Simulation summary

Compound & Case & Theory & Result \\
\hline
polar orthorhombic (Pca21) Hf0.5Zr0.5O2 with Sc on 6.25% of the cation sites and compensating vacancies on 1.56% of the O sites & (001) film at +2% biaxial strain, one quasi-random Hf15Zr15Sc2O63 cell, uniform polarization reversal with oxygen crossing the cation planes, through Pbcm & r2SCAN+rVV10 & saddle-point volume per cation site 33.44 Å^3; theoretical bandgap (at the transition state) 3.6 eV \\
h-BN-like Ga$_{0.75}$Sc$_{0.25}$N with 8.33% La substitution on the cation sublattice, layers constrained to be planar & stress-free, one quasi-random Ga32Sc12La4N48 cell & r2SCAN+rVV10 & unit-cell volume per cation site 24.73 Å^3; lattice parameter ratio c/a 1.342 \\